First-principles data

At the ωB97M-V//ωB97X-D3(BJ) level, the gas-phase dissociation TaO(NH2)⁺ → TaO + NH2⁺ (remark: not checked against measurements) shows a dissociation energy (T = 0 K) of 7.86 eV.
According to ωB97M-V//ωB97X-D3(BJ), the reaction BF(NH3)⁺(g) → B(NH3)(g) + F⁺(g) (remark: not checked against measurements) has a dissociation energy (T = 0 K) of 17.60 eV.